[PBEsol] Pca2₁ ZrO2 with 6.25% Pr on cation sites, compensated by vacancies on 1.56% of O sites, stress-free, one quasi-random Zr30Pr2O63 cell, uniform polarization reversal through the tetragonal structure (remark: not checked against measurements): ferroelectric switching barrier = 39.2 meV per formula unit, energy offset of the reversed-polarization state from the starting state, without dopant migration = 29.3 meV per formula unit, half the switched polarization along c = 47.3 μC cm⁻²
[r2SCAN] ZrO2 (polar orthorhombic, No. 29) doped with La and Ta on 6.25% and 6.25% of the cation sites respectively, (001) film at 0% biaxial strain, one quasi-random Zr28La2Ta2O64 cell, uniform polarization reversal with the polar and spacer layers swapping roles (remark: not checked against measurements): ferroelectric switching barrier = 26.3 meV per formula unit, energy offset of the reversed-polarization state from the starting state, without dopant migration = -4.0 meV per formula unit, half the switched polarization along c = 49.1 μC cm⁻²
[LDA] indium-doped wurtzite GaN (8.33% of cation sites), (0001) film at +2% biaxial strain, one quasi-random Ga44In4N48 cell, lowest unconstrained path found for polarization reversal in 48 formula units (remark: not checked against measurements): ferroelectric switching barrier = 107.0 meV per formula unit
[PBEsol] Pca2₁ HfO2 with 6.25% Y on cation sites, compensated by vacancies on 1.56% of O sites, (111) film at +3% biaxial strain, one quasi-random Hf30Y2O63 cell, uniform polarization reversal through the tetragonal structure (remark: not checked against measurements; the tetragonal structure is no minimum here, so the path may pass by others): ferroelectric switching barrier = 30.2 meV per formula unit, energy offset of the reversed-polarization state from the starting state, without dopant migration = 11.8 meV per formula unit, half the switched polarization along c = 39.3 μC cm⁻²
[LDA] Pca2₁ HfO2 with 6.25% Gd on cation sites, compensated by vacancies on 1.56% of O sites, (111) film at -1% biaxial strain, one quasi-random Hf30Gd2O63 cell, uniform polarization reversal with the polar and spacer layers swapping roles (remark: not checked against measurements): ferroelectric switching barrier = 59.3 meV per formula unit, energy offset of the reversed-polarization state from the starting state, without dopant migration = 20.5 meV per formula unit, half the switched polarization along c = 53.9 μC cm⁻²
[r2SCAN] polar orthorhombic Hf0.5Zr0.5O2 whose cation sites are 6.25% Al and 3.12% Ti, with 1.56% of the O sites vacant to compensate, stress-free, one quasi-random Zr15Hf14Al2TiO63 cell, uniform polarization reversal with oxygen crossing the cation planes, through Pbcm (remark: not checked against measurements): ferroelectric switching barrier = 153.7 meV per formula unit, energy offset of the reversed-polarization state from the starting state, without dopant migration = 10.1 meV per formula unit, half the switched polarization along c = 76.8 μC cm⁻²
[LDA] polar orthorhombic (Pca21) Hf0.5Zr0.5O2 with Ba on 3.12% of the cation sites and Ta on 6.25% of the cation sites, stress-free, one quasi-random Zr15Hf14Ta2BaO64 cell, uniform polarization reversal through the tetragonal structure (remark: not checked against measurements): ferroelectric switching barrier = 49.5 meV per formula unit, energy offset of the reversed-polarization state from the starting state, without dopant migration = -7.7 meV per formula unit, half the switched polarization along c = 57.0 μC cm⁻²